Calculated properties

crystal, space group, system, experiment, method, computed electronic band gap [eV]
Y2O2Te, I4/mmm, -1% biaxial strain in the (001) plane, -, PBEsol, 1.00
ZnO, -, -, band gap 3.2 eV (wurtzite), PBEsol+U, 1.01